Calculated properties

compound & symmetry & system & method & result \\
\hline
BrF5 & Cmc21 & (221) surface & r²SCAN+rVV10 & surface energy 0.1 J/m2 \\
In₂O₇V₂ & #12 & - & derived from displacements and Berry phases for the dielectric response (r²SCAN+U) & frequency of the softest polar mode 129 cm⁻¹ \\
Ag₂KSe₄Ta & #40 & - & r²SCAN+rVV10 & net magnetization 0.0 Bohr magnetons per atom \\
hafnium triselenide (HfSe₃) & #11 & - & r2SCAN & calculated density 7.04 g/cm³; ΔE vs. competing phases 1 meV/atom; cohesive energy (E_coh) 4.67 eV per atom \\